{"compound": "the second transition state in the aqueous oxidation of the Si-Ge bond of SiF3-GeH3 (a cluster model of SiGe) by H2O2", "system": "3 further explicit waters, etchant at 1 mol/L, multistep oxidation; at this point: Ge-O forms, Si-Ge breaks, O-O breaks and H transfer", "method": "ωB97M-V/SMD//B3LYP-D4", "Si-Ge Wiberg bond order (bond to the leaving group)": 0.65, "charge of the central Si in Knizia's intrinsic atomic orbital scheme [e]": 1.78, "IAO atomic charge on the departing Ge atom [e]": 0.12}
{"compound": "gas-phase dissociation TaMe3⁻ → TaMe2⁻ + CH3", "method": "ωB97M-V//ωB97X-D3(BJ)", "remark": "not checked against measurements; a ground state's spin is unsure", "dissociation energy D_0 [eV]": 2.88}
{"compound": "cubic ScAl", "space_group": "Pm-3m, no. 221", "system": "random substitution of aluminum by scandium, concentration 12% on the aluminum sublattice, 6.1 per 100 sites overall, frozen ions, orientationally averaged", "method": "PBEsol + Kubo-Greenwood", "remark": "not checked against measurements; run without spin, though such a defect may be magnetic", "electrical resistivity in the T → 0 limit [μΩ cm]": 136, "residual resistivity per unit defect concentration [μΩ cm per % of sites]": 22}
{"compound": "single S-for-Co substitution 0.9 Å under the mixed Co–Si termination of CoSi(100)", "system": "S does not stay on-site when relaxed", "method": "r2SCAN+rVV10 on rescaled rev-vdW-DF2 geometries", "remark": "the same calculation in rev-vdW-DF2 missed its lab check on pure metals; the slab may have a lower magnetic state; metastable, as the impurity lies lower away from the site", "solute segregation energy (zero at the corresponding site 4.3 Å deep, negative where this site is more stable) [eV]": -4.76}
{"compound": "amorphous SiO2 surface bearing 4.1 OH groups per nm²", "system": "trichloro(cyclopentadienyl)hafnium adsorbed on a full inhibitor layer of bis(dimethylamino)dimethylsilane (bound by SiMe2(NMe2)2 + H* → SiC4H12N* + C2H7N; 2.1 per nm²), 1.45 nm² surface unit cell", "method": "HSE06-D3(BJ)//r2SCAN+rVV10", "remark": "not checked against measurements; one patch of a glass that a learned potential made; the slab has a lower form", "adsorption energy for molecular (undissociated) adsorption, negative if favorable [eV]": -0.86}
{"compound": "low-density a-InGaZnO4 model with ρ = 5.53 g·cm⁻³", "system": "nearest metal to an H on metal at an O vacancy holding one H (charge -1; with two electrons trapped on metals)", "method": "r2SCAN ΔSCF", "remark": "not checked against measurements; a learned potential made the glass; some sites may ionize in a larger cell; most sites include a lasting rearrangement of the glass; most sites are probably less stable than at charge +1", "1σ width of the Zn 2p core-level shift (CLS) distribution for the 5 sites where that species is Zn [eV]": 0.21}
{"compound": "otherwise passivated Si(001)-(2×1):Cl surface", "system": "reaction SiH3Cl(g) → SiH3* + Cl* (dissociative adsorption) at the two atoms of one dimer (bare Si and bare Si), 2.36 nm² surface cell", "method": "HSE06-D3(BJ)//r2SCAN+rVV10", "remark": "not checked against measurements", "reactant E_ad (negative for exothermic adsorption) [eV]": -0.82, "energy change on forming the product from the separated reactants [eV]": -2.55}
{"compound": "baddeleyite (zirconium(IV) oxide)", "system": "Si substituting for Zr (Si_{Zr}), charge 0, atom: O with 3 Zr at 2.09 to 2.15 Å, 3.0 Å from the defect", "method": "HSE06 ΔSCF on r2SCAN geometries", "remark": "such values missed their lab check", "O 1s XPS chemical shift vs. the equivalent site in the defect-free crystal [eV]": -0.78, "ΔE_B(O 1s) relative to the perfect-crystal O site average [eV]": -0.53}
{"compound": "m-hafnium(IV) oxide", "system": "Ti interstitial defect (Ti_{i}), charge +1, spin 1/2, about Ci symmetry, nucleus: Ti with 6 O at 2.02 to 2.52 Å and 2 Hf at 2.51 Å, part of the defect and with the most spin", "method": "hybrid DFT (HSE06)", "remark": "not checked against measurements", "⁴⁷Ti QCC [MHz]": 90.2, "EFG asymmetry parameter η": 0.19}
{"compound": "amorphous indium gallium zinc oxide with an atomic ratio of In:Ga:Zn = 3:1:2", "system": "In atom (bonded to 6 O at 2.09 to 2.29 Å), defect-free, melt-quenched sample 1", "method": "LAK on r2SCAN geometries", "remark": "such values missed their lab check, which had only other elements; a learned potential made the glass", "quadrupole coupling constant C_Q of ¹¹⁵In [MHz]": -149}
{"compound": "gas-phase ion-pair formation e⁻ + AsMe2(iPr) → AsMe(iPr)⁺ + CH3⁻ + e⁻", "method": "r2SCAN-D4//ωB97X-D3(BJ)", "remark": "not checked against measurements", "reaction threshold energy from thermochemistry at 0 K [eV]": 10.07}
{"compound": "gaseous ReCl3", "system": "name: rhenium trichloride", "method": "ωB97M-V//ωB97X-D3(BJ)", "remark": "not checked against measurements", "vertical ionization energy [eV]": 8.99, "AIE [eV]": 8.33, "vertical first electron affinity [eV]": 2.56}
{"compound": "RuCl2(CO)2* fragmentation step giving RuCl2(CO)* + CO* on an Ru(0001) slab", "method": "r2SCAN+rVV10//rev-vdW-DF2", "remark": "this method puts whole depositions too far uphill", "reaction energy relative to isolated adsorbed species, without coadsorbate interactions [eV]": 0.33}
{"compound": "(100) surface of HfF4 with one extra HfF4 unit", "system": "reaction Hf* + 4 F* + 4 Sn(acac)2(g) → Hf(acac)4(g) + 4 SnF(acac)(g) at the added Hf atom (originally bonded to 6 F), surface unit cell of 1.52 nm²", "method": "RPBE//r2SCAN+rVV10", "remark": "r2SCAN+rVV10 missed its lab check on which materials etch", "net reaction energy per atom removed [eV]": -0.50}
{"compound": "wurtzite AlN co-doped with Zn (25% of cation sites) and Zr (25% of cation sites)", "system": "zero external stress, random alloy modelled by one Al24Zn12Zr12N48 SQS, no domain walls", "method": "DFT-LDA", "remark": "not checked against measurements", "piezoelectric modulus e33 [C m⁻²]": 2.92, "piezoelectric modulus e31 [C m⁻²]": -0.66, "piezoelectric modulus e15 [C m⁻²]": -0.33, "e31,f [C m⁻²]": -2.53}
{"compound": "interstitial-type O defect near the boundary of non-crystalline HfO2 on non-crystalline InGaZnO4", "system": "0.5 Å into the amorphous HfO2 from interface 1, bonded to 1 Hf + 1 O + 1 Zn at charge 0, bonded to 1 Hf + 1 In + 1 Zn at charge -2", "method": "hybrid DFT (HSE06)", "remark": "one site in one model; includes a wider rearrangement of the stack; not converged with the cell's size; its depth differs with its charge; this method missed its lab check; includes rebonding", "ΔQ between the relaxed geometries of charge states 0 and -2 [amu^½ Å]": 28.9}